Crystal	Case	Method	Remark	Result
a-InGaZnO4	V_O center, average over sites, Fermi level at the valence band maximum, referenced to the O2 molecule	HSE06	this method failed its lab check; a learned potential made the glass	formation energy (charge +2) -2.32 eV; formation energy (charge 0) 3.48 eV
a-GeO2	Y_Ge center, averaged over sites, E_F = E_VBM, μ_Y from hcp Y and μ_Ge from elemental Ge	r2SCAN	the same calculation in HSE06 failed its lab check; a learned potential made the glass	formation energy (charge 0) -2.30 eV; formation energy (charge -1) -1.01 eV
a-ZnSnO3	H_O center, avg. over sites, E_F = 0 at the VBM, H2 and O2 molecule references	HSE06	this method failed its lab check; a learned potential made the glass	formation energy (charge +1) 0.74 eV
a-Y2O3	Cl_O center, avg. over sites, E_F = 0 at the VBM, Cl2 and O2 molecule references	HSE06	this method failed its lab check; a learned potential made the glass	formation energy (charge +1) -0.91 eV
a-Al2SiO5	V_O center, average over sites, Fermi level at the valence band maximum, referenced to the O2 molecule	HSE06	this method failed its lab check; a learned potential made the glass; HSE06 spreads holes too much in silica	formation energy (charge +2) -1.45 eV; formation energy (charge +1) 2.73 eV; formation energy (charge 0) 5.36 eV; formation energy (charge -1) 10.79 eV; formation energy (charge -2) 16.00 eV
a-Al3NO3	O_N center, avg. over sites, E_F = 0 at the VBM, O2 and N2 molecule references	HSE06	this method failed its lab check in oxides; a learned potential made the glass; the carrier often lies away from the defect	formation energy (charge 0) -1.22 eV; formation energy (charge -1) 2.70 eV
amorphous Si2N2O	Br on O's site, mean over sites, Fermi level at the valence band's top, against solid Br2 and O2 molecules	r2SCAN	the same calculation in HSE06 failed its lab check in oxides; a learned potential made the glass	formation energy (charge +1) 4.14 eV; formation energy (charge 0) 6.07 eV; formation energy (charge -1) 7.81 eV
a-Ta2O5	Mg_Ta center, averaged over sites, E_F − E_v = 0, μ(Mg) = E(hcp Mg) and μ(Ta) = E(bcc Ta) per atom	r2SCAN	the same calculation in HSE06 failed its lab check; a learned potential made the glass	formation energy (charge -1) 7.25 eV; formation energy (charge -2) 8.80 eV; formation energy (charge -3) 9.67 eV
a-TiO2	Mn_Ti center, mean over sites, Fermi level at the valence band's top, against δ-Mn and ω-Ti	r2SCAN	the same calculation in HSE06 failed its lab check; a learned potential made the glass	formation energy (charge +1) 3.68 eV; formation energy (charge 0) 4.35 eV; formation energy (charge -1) 6.21 eV; formation energy (charge -2) 8.71 eV
a-SiN1.333	Lu_Si center, averaged over sites, E_F = E_VBM, μ_Lu from hcp Lu and μ_Si from elemental Si	r2SCAN	the same calculation in HSE06 failed its lab check in oxides; a learned potential made the glass	formation energy (charge 0) 1.22 eV; formation energy (charge -1) 1.40 eV
a-Si4N2O5	N_O center, avg. over sites, E_F = 0 at the VBM, N2 and O2 molecule references	HSE06	this method failed its lab check in oxides; a learned potential made the glass; HSE06 spreads holes too much in silica	formation energy (charge +1) 5.02 eV; formation energy (charge 0) 5.31 eV; formation energy (charge -1) 7.22 eV
a-Sc2O3	V_O center, average over sites, Fermi level at the valence band maximum, referenced to the O2 molecule	HSE06	this method failed its lab check; a learned potential made the glass	formation energy (charge +2) -2.42 eV; formation energy (charge +1) 1.82 eV; formation energy (charge 0) 6.16 eV; formation energy (charge -1) 11.19 eV; formation energy (charge -2) 16.46 eV